Calculated properties

- BeZn₄S₂Se₃ [R3m]: HSE06 hybrid DFT formation energy -0.88 eV atom⁻¹
- Ti₂NbPd [Fm3̄m]: r2SCAN meta-GGA formation energy -0.26 eV atom⁻¹
- Cs2Mg2Au2Se3S [Cm]: DFT-LDA (remark: doubtful: it includes the strain energy of another functional's geometry) formation energy -0.99 eV atom⁻¹
- Lu₂YBiO₆ [R3]: MACE-MPA-0+D3(BJ) (machine-learned potential) formation energy -3.25 eV atom⁻¹
- Ag₂GeTe₃ [Imm2]: TPSS (remark: doubtful: it includes the strain energy of another functional's geometry) formation energy 0.00 eV atom⁻¹
- Pt₂PdAu₃ [P3̄m1]: PET-OMAD-S (machine-learned potential) formation energy -0.02 eV atom⁻¹
- CaCdAl8O14 [C2]: DFT (PBEsol) formation energy -2.89 eV atom⁻¹
- Au₄CuGa [Cmmm]: r2SCAN meta-GGA formation energy -0.08 eV atom⁻¹
- Sc₂ZrAg₃ [P4/mmm]: DFT (PBEsol) formation energy -0.20 eV atom⁻¹
- MgZrZn₂ [P4/mmm]: r2SCAN+SOC formation energy -0.22 eV atom⁻¹
- LaAuPdIn [R3m]: r2SCAN meta-GGA formation energy -0.79 eV atom⁻¹
- Cd6S5Se [P31m]: HSE06 hybrid DFT formation energy -0.78 eV atom⁻¹
- NiCo2Sn2 [P3m1]: DFT (PBEsol) formation energy -0.07 eV atom⁻¹
- CdCl3 [C2]: AM05 (remark: doubtful: it includes the strain energy of another functional's geometry) formation energy -0.74 eV atom⁻¹
- FrK₃I₄ [Cmmm]: r2SCAN meta-GGA formation energy -1.81 eV atom⁻¹
- Ta₆BSi₂ [P6̄2m]: OFR2 formation energy -0.45 eV atom⁻¹
- Ti₃C₂ [R3̄m]: HSE06 hybrid DFT (remark: doubtful: it includes the strain energy of another functional's geometry) formation energy -0.90 eV atom⁻¹
- In₂GeO [I4̄2d]: DFT (PBEsol) formation energy -0.46 eV atom⁻¹
- aluminium diboride [P6/mmm]: r2SCAN meta-GGA formation energy -0.05 eV atom⁻¹; vs measured: formation enthalpy -66.94 kJ/mol (298 K)
- RbKSb₂S₄ [C2]: SG4 formation energy -0.68 eV atom⁻¹
- Ta₄Cr₃RuN₄ [I4mm]: r2SCAN meta-GGA formation energy -0.78 eV atom⁻¹
- KAgSnCl₆ [P312]: PET-OMat-S (machine-learned potential) formation energy -1.28 eV atom⁻¹
- Cd₄SSe₂Te [Pmm2]: DFT-LDA (remark: doubtful: it includes the strain energy of another functional's geometry) formation energy -0.50 eV atom⁻¹
- HgGaAlTe2SSe [P1]: optB86b-vdW (remark: doubtful: it includes the strain energy of another functional's geometry) formation energy -0.48 eV atom⁻¹